Sr3GaTi2O9 (space group P-3m1) was studied in r²SCAN, where its spontaneous magnetization equals 0.064 T and its DOS spin polarization at EF equals -59 %.
Tc2KCs3O8 (space group C2/m, monoclinic) was studied in r²SCAN, where its spontaneous magnetization equals 0.077 T.
Within r2SCAN+U, PuLa3O4Cl4 (space group Pmm2, orthorhombic) is found to have a spontaneous magnetization of 0.25 T.
Within r2SCAN+U, Co2LiTeO6 (space group P1, triclinic) is found to have a spontaneous magnetization of 0.11 T.